First-principles data

When a (11-20)-oriented CoIr$_{2}$Ru$_{2}$ surface in R3m (5.3 Å thick) is calculated with DFT (PBEsol), the mean distance to the nearest neighbour is 2.467 Å, the distance between the film's outermost nuclei is 3.730 Å and the shortest distance between two atoms is 2.386 Å.
We ran DFT (LDA) on a Cd dopant on an In site (site 4 of 5) in GaIn$_{5}$P$_{2}$Sb$_{4}$ in Pmm2 (substituted fraction x = 1/10) (remark: doubtful) and found that its net spin moment of the cell is 0.000 μB and its largest spin moment on one atom is 0.000 μB.
We ran DFT (r2SCAN) on a Pd dopant on a Cu site in a sheet of SnCu$_{2}$Cl$_{6}$ (substituted fraction x = 1/8) (remark: doubtful) and found that its work function is 4.96 eV.
We ran BEEF-vdW on NiCo$_{8}$ in I4/mmm and found that its density of states within about 0.4 eV of the Fermi level is 1.134 states/eV per atom, its spin polarisation near the Fermi level is -73.88 % and its largest spin moment on one atom is 1.674 μB.